DFT-PBEsol gives a Bi$_\text{As}$ center in zinc blende indium monoarsenide (electrically neutral) (remark: the host's gap nearly or wholly closes in this functional) a force constant k of the Bi–In stretch (4 nearest In atoms) of 5.5 eV/Å².